Simulation summary

In experiments on Ca3N2 (Ia-3), the formation enthalpy is -426 kJ/mol, or -0.883 eV/atom (298 K). According to r2SCANh, Ca3N2 (calcium nitride) (Pn-3m, no. 224) has a ΔEf of -0.50 eV/atom.

According to r2SCAN, SrTa2O4 (Pbcm) (no spin) has a ΔEf of -2.87 eV/atom.

According to r2SCAN, Hf2CaO5 (P21/c, no. 14) has a ΔEf of -3.65 eV/atom.

At the r2SCAN level, CoHf2SrP4 (Cmmm, no. 65) shows a ΔEf of -0.93 eV/atom.

According to r2SCAN, Sn2NbTi (P6/mmm, no. 191) has a ΔEf of -0.20 eV/atom.

According to r2SCAN+rVV10, AgScZrTe4 (P2/m) has a ΔEf of -0.98 eV/atom.

Experimentally, WS2 (P63/mmc) has a formation enthalpy of -62 kcal/mol (298 K). According to r2SCAN+rVV10, 1T'-WS2 (P21/m) has a ΔEf of -0.73 eV/atom.

According to r2SCAN+rVV10, NbGdSiN4 (Cc, no. 9) has a ΔEf of -1.41 eV/atom.